| formula | system | theory | Re-Cl distance (bond that the reaction breaks) [Å] | Re-Cl Mayer bond order (bond that the reaction breaks) | B-H distance (bond that the reaction breaks) [Å] | B-H Mayer bond order (bond that the reaction breaks) | Re-H distance (bond that the reaction forms) [Å] | Re-H Mayer bond order (bond that the reaction forms) |
|---|---|---|---|---|---|---|---|---|
| reactant complex (RC) for the ligand-exchange reaction ReCl5 + BH3 → ReHCl4 + BH2Cl in the gas phase | triplet state | ωB97X-D3(BJ) | 2.35 | 0.82 | 1.20 | 0.95 | 3.29 | 0.02 |